Simulation summary

compound; space group; case; method; density of states within about 0.2 eV of the Fermi energy [states/eV per atom]; spin polarization ratio near the Fermi energy [%]; largest on-site spin moment [μB]
MnS2; Pa-3; (001) slab, 10.9 Å film; DFT (PBEsol); 0.760; -59.88; 2.639